Calculated properties

formula & space group & case & theory & result \\
\hline
monoclinic Ag$_2$As$_2$S$_7$ & No. 12 & - & PBEsol & electronic DOS in a window of about ±0.4 eV centered on the Fermi energy 0.615 states/eV per atom \\
Be4Zn2Se5Te & P3m1 & +1% biaxial strain in the (0001) plane & LDA & theoretical E$_g$ (direct) 1.721 eV \\